Computed values

Na2Y3(TeO3)4Cl3 [C2/c] / r2SCAN meta-GGA / energy separation between the two highest valence bands: 0.00 eV
Ba6Bi2SbN [P21/c] / r2SCAN+rVV10 / energy separation between the two highest valence bands: 0.00 eV